Crystal & System & Method & Remark & Result \\
\hline
Nd-doped monoclinic HfO2 (P21/c) with Nd on 18.8% of cation sites and charge-compensating vacancies on 4.69% of O sites & fully relaxed, single Hf26Nd6O61 SQS & r²SCAN+rVV10 & - & average QTAIM atomic charge of Nd 2.20 e; average QTAIM atomic charge of Hf 2.71 e; average QTAIM atomic charge of O -1.37 e \\
monoclinic (P21/c) HfO2 with Nd on 6.25% of the cation sites and compensating vacancies on 1.56% of the O sites & stress-free, one quasi-random Hf30Nd2O63 cell & r²SCAN+rVV10 & - & average QTAIM atomic charge of Nd 2.19 e; average QTAIM atomic charge of Hf 2.72 e; average QTAIM atomic charge of O -1.36 e \\
polar orthorhombic (Pca21) Hf0.5Zr0.5O2 with Nd on 12.5% of the cation sites and compensating vacancies on 3.12% of the O sites & stress-free, one quasi-random Hf14Zr14Nd4O62 cell & r²SCAN+rVV10 & - & average QTAIM atomic charge of Nd 2.21 e; average QTAIM atomic charge of Hf 2.72 e; average QTAIM atomic charge of Zr 2.68 e; average QTAIM atomic charge of O -1.36 e \\
ZrO2 in the tetragonal P42/nmc structure with Nd replacing 18.8% of the cations, charge-balanced by vacancies on 4.69% of the O sites & fully relaxed, single Zr26Nd6O61 SQS & r²SCAN+rVV10 & the tetragonal cell is distorted, and is tetragonal only on average; nearer to cubic than to tetragonal & average QTAIM atomic charge of Nd 2.22 e; average QTAIM atomic charge of Zr 2.68 e; average QTAIM atomic charge of O -1.36 e \\